Simulation summary

| crystal | system | functional | remark | result |
|---|---|---|---|---|
| the gas-phase dissociation SiF3(OCH2CF3) → SiF2(OCH2CF3) + F | - | r2SCAN-D4//ωB97X-D3(BJ) | not checked against measurements | bond strength (BDE, 0 K) 6.83 eV |
| gaseous RuCl2(OH) | name: dichloro(hydroxo)ruthenium | ωB97M-V without VV10//ωB97X-D3(BJ) | a ground state's spin is unsure | μ$_{tot}$ 2.00 D |
| α-cristobalite SiO$_2$(101) surface with 4.9 single silanol groups per nm² | surface O atom (bonded to Si, and to Hf of the adsorbate; 0.3 Å below the adsorbate-free surface's top heavy atom) beside the adsorbed product of the step O-Hf(NEtMe)3* + H2O → O-Hf(NEtMe)2(OH)* + HNEtMe (earlier: Hf(NEtMe)4 binds at O-H and loses NEtMe as HNEtMe), coverage 0.61 per nm² | r2SCAN+rVV10 | the product may have lower forms | internuclear distance of the oxygen-silicon bond 1.59 Å; substrate–adsorbate bond distance d(O–Hf) 1.98 Å |
| Pca21-phase HfO$_2$ doped with 6.25% Al and 3.12% Si (cation-site basis) and containing 1.56% compensating O vacancies (O-site basis) | stress-free, one quasi-random Hf29Al2SiO63 cell, uniform polarization reversal through the tetragonal structure | r2SCAN+rVV10 | this method missed its lab check; the tetragonal structure is distorted; real films switch at far lower fields | intrinsic coercive field from the maximum slope of the switching path, forward 15.8 MV/cm; intrinsic E$_c$ from the steepest slope of the path (backward) 6.7 MV/cm |